Simulation summary

## Ba2Si (Pnma, orthorhombic), Na replacing Ba, 4c site (0.15, 0.25, 0.58)
r2SCAN with HSE06 band edges results
transition level ε(0/-1) measured from the VBM: 0.01 eV
transition level ε(0/-1) measured down from the CBM: 0.30 eV

## MoO3-II (P21/m), interstitial Li
r2SCAN+rVV10 with HSE06 band edges results
remark: further charges may be stable
N_unpaired (q = +1): 0.00
N_unpaired (q = 0): 1

## h-BN (P63/mmc, hexagonal), Al replacing B
PBE0 results
remark: some electrons of Al_B(-2) may be the host's own
transition level ε(0/-2) measured from the VBM: 5.55 eV

## (001)-oriented MgTaIr2 surface (I4/mmm, tetragonal), top layer half a layer of MgTa, then 2 Ir
r²SCAN results
workfunction: 3.55 eV

## K3GeO3(NH2) (P-1, triclinic), (011) face, top layer H, then K
r²SCAN results
surface formation energy: 0.30 J m⁻²

## Y0.5La1.5BiO2 (I4/mmm, tetragonal), random mixed crystal
r²SCAN results
E_f: -2.93 eV atom⁻¹

## (10-14)-oriented MgHgTe2 surface (R3m, rhombohedral), top layer half a layer of MgHg, then 2 Te, from the bulk band edges
HSE06 results
valence band maximum below the vacuum level: 5.96 eV

## cubic SrTiO3 (Pm-3m, cubic), Ni replacing Ti
r2SCAN with HSE06 band edges results
remark: further charges may be stable; The perfect crystal gains by a distortion that a defect or a carrier set off in another calculation, so it is probably unstable at 0 K, and these numbers are for the undistorted form
N_unpaired (q = 0): 0.00
N_unpaired (q = -1): 1
N_unpaired (q = -2): 2

## (101)-oriented V5SiB2 surface (I4/mcm, tetragonal), top layer half a layer of V, then V and B
r²SCAN results
surface relaxation Δz of the outer V atoms (relative to the slab center, outward positive): -0.14 Å

## TiSn2O4 (P42/mbc, tetragonal), vanadium replacing Ti
r2SCAN with HSE06 band edges results
N_unpaired (q = +1): 0.00
N_unpaired (q = 0): 1
N_unpaired (q = -1): 2

## (0001)-oriented CaYPd4In2 surface (P-6m2, hexagonal), top layer half a layer of Ca, then Pd
r²SCAN results
surface relaxation Δz of the outer Ca atoms (relative to the slab center, outward positive): -0.18 Å

## monoclinic ErO(OH), (001) face, top layer O, then H, from the bulk band edges
r²SCAN results
remark: 4f levels left out
CBM depth below vacuum: 0.11 eV